Computed values

| Formula | Space group | Theory | ħω_p [eV] | Fermi velocity v$_{F}$ (rms) [×10⁵ m/s] | ρ$_{0λ}$ product [×10⁻¹⁶ Ω m²] | ω$_{p}$,min [eV] | Largest principal plasma frequency [eV] | Resistivity–mean free path product along the best axis [×10⁻¹⁶ Ω m²] |
|---|---|---|---|---|---|---|---|---|
| Ta$_{5}$Nb$_{2}$Co$_{6}$ | R-3m, No. 166 | DFT (r2SCAN) | 1.88 | 1.40 | 21.3 | 1.85 | 1.93 | 20.4 |